Simulation summary

a bilayer of MoSSe (Se-Mo-S from the bottom) on MoSSe (S-Mo-Se from the bottom) midway between AbA BcB and AbA CaC stacking, at +4% biaxial strain, sites lettered from the bottom, anions in capitals by HSE06-D3(BJ) on r2SCAN+rVV10 geometries (remark: not checked against measurements; sensitive to the layer spacing, which this method didn't relax) → relative energy with respect to AbA BcB stacking 29.47 meV per unit cell
bilayer of H-WSeTe (Se-W-Te from the bottom) on H-WSeTe (Te-W-Se from the bottom) in AbA AbA stacking, sites lettered from the bottom, anions in capitals by HSE06-D3(BJ) on r2SCAN+rVV10 geometries (remark: not checked against measurements; sensitive to the layer spacing, which this method didn't relax) → relative energy with respect to AbA BcB stacking 161.81 meV per unit cell
bilayer of H-MoSTe (S-Mo-Te from the bottom) midway between AbA BcB and AbA CaC stacking, sites lettered from the bottom, anions in capitals by DFT (LDA) (remark: not checked against measurements; rough, as the gap is nearly or fully closed) → relative energy with respect to AbA BcB stacking 34.88 meV per unit cell, interlayer gap Δz between the interfacial atomic planes 3.230 angstrom, potential step (top vacuum minus bottom vacuum) 2518.5 mV
bilayer of H-MoSeTe (Se-Mo-Te from the bottom) with its upper layer shifted 5/6 of the cell's long diagonal from AbA AbA stacking, sites lettered from the bottom, anions in capitals, AbA BcB is at 1/3 by r2SCAN+rVV10 (remark: not checked against measurements) → relative energy with respect to AbA BcB stacking 53.08 meV per unit cell, interlayer gap Δz between the interfacial atomic planes 3.769 angstrom, potential step (top vacuum minus bottom vacuum) 1450.1 mV